Calculated properties

VCo (Pm-3m) was studied in DFT-r2SCAN, where its density ρ equals 7.57 g/cm3, its energy relative to competing phases equals -48 meV per atom, its E_coh equals 4.85 eV atom⁻¹ and its Fermi-level density of states equals 0.42 per eV per atom. Within r²SCAN+rVV10, a (001)-oriented surface of In2SbTe (P4/mmm, no. 123) is found to have a surface formation energy of 0.43 J/m2. Li5AlSi2O8 (C2) was studied in r²SCAN+rVV10, where its E_form equals -2.81 eV atom⁻¹. A (133)-oriented surface of MgNiIn (Fddd, no. 70) (ISPIN = 1) was studied in DFT-PBEsol, where its surface formation energy equals 1.18 J/m2. Cd2GeSiAs4 (I-4, no. 82) was studied in DFT-HSE06, where its computed smallest direct band-gap energy Eg,dir equals 0.93 eV and its computed Eg (with SOC) equals 0.87 eV. ZrNi4Ag (F-43m, no. 216) was studied in DFT-r2SCAN, where its cell volume per atom equals 13.0 Å^3/atom. Within r²SCAN+rVV10, Cd2ZnTe2Se (Cmc2_1, no. 36) is found to have a density ρ of 5.74 g/cm3, an energy relative to competing phases of 30 meV per atom and an E_coh of 2.60 eV atom⁻¹. Within r²SCAN+rVV10, DyBiBr6 (C2, no. 5) is found to have a cell volume per atom of 34.7 Å^3/atom.